| crystal | space group | case | functional | remark | result |
|---|---|---|---|---|---|
| Mg5S4Te | No. 82 | - | r²SCAN | - | median energy of optical excitations 7.016 eV |
| CdTiO3 (cadmium titanate) | No. 62 | -1.6% uniaxial strain along [001] | EV93 | - | median energy of optical excitations 5.041 eV |
| Rb2SnH5F | No. 107 | +2.25% uniaxial strain along [100], other dimensions held | r²SCAN | - | median energy of optical excitations 8.020 eV; strain energy per atom 0.423 meV per atom; uniaxial tensile stress (negative in compression) 0.574 GPa |
| TlSrF3 | No. 221 | on the lattice of TlYbF3 | HSE06+BSE | - | median energy of optical excitations 7.039 eV |
| CaHF (calcium hydride fluoride) | No. 216 | - | HSE06 | - | median energy of optical excitations 10.68 eV |
| ZnN4H8Cl2 | C2/m | - | r²SCAN | - | median energy of optical excitations 10.74 eV |
| N (nitrogen) | No. 20 | at 1.5 GPa | HSE06+BSE | - | median energy of optical excitations 12.52 eV |
| PbSnMgTe3 | No. 12 | C2 order with 57% unlike pairs | PBEsol | doubtful: a label or description may not fit the structure that was computed | median energy of optical excitations 2.162 eV; energy difference ΔE with respect to the Imm2 ordered configuration -6.601 meV per atom |
| rock-salt tin telluride | - | - | mBJ | - | median energy of optical excitations 1.564 eV |
| ZnIn2S2TeSe | No. 1 | - | LAK | - | median energy of optical excitations 5.624 eV |
| Bi2SeO6 | No. 64 | on the lattice of Bi2TeO6 | PBEsol | - | median energy of optical excitations 4.885 eV |
| Cu2ZnSiS4 | Pmn21 | +1.5% uniaxial strain along [001] | PBEsol | - | median energy of optical excitations 5.366 eV; strain energy per atom 1.721 meV per atom; uniaxial tensile stress (negative in compression) 2.179 GPa |
| CH6N3O4Re | No. 2 | - | r²SCAN+D3(BJ) | - | median energy of optical excitations 8.362 eV |
| Al4CO4 (aluminum tetraoxycarbide) | No. 36 | +0.5% uniaxial strain along [100] | PBEsol | - | median energy of optical excitations 8.764 eV; strain energy per atom 0.194 meV per atom; uniaxial tensile stress (negative in compression) 1.054 GPa |
| CaLa2TiO6 | No. 148 | - | PBEsol | - | median energy of optical excitations 7.410 eV |
| Cs2AlGaC4O12 | No. 2 | - | PBEsol | - | median energy of optical excitations 12.01 eV |
| K2PdTe2 | No. 36 | - | PBEsol | - | median energy of optical excitations 2.812 eV |
| NaCd2InS4 | No. 8 | on the lattice of AgCd2InS4 | PBEsol | - | median energy of optical excitations 5.626 eV |
| Pb2ZnGe2O7 | No. 113 | at 9 GPa | PBEsol | - | median energy of optical excitations 7.150 eV |
| RbAgC2 | No. 131 | - | r²SCAN | - | median energy of optical excitations 6.205 eV |
| InWN3 | No. 26 | on the lattice of YWN3 | PBEsol | - | median energy of optical excitations 3.565 eV |
| K2SrPbSi2O7 | No. 143 | on the lattice of K2SrPbGe2O7 | PBEsol | - | median energy of optical excitations 8.465 eV |
| Ag2CaSiS4 | No. 31 | - | PBEsol | - | median energy of optical excitations 5.534 eV |
| Sr3MoO6 | C2/m | at 20 GPa | PBEsol | - | median energy of optical excitations 8.083 eV |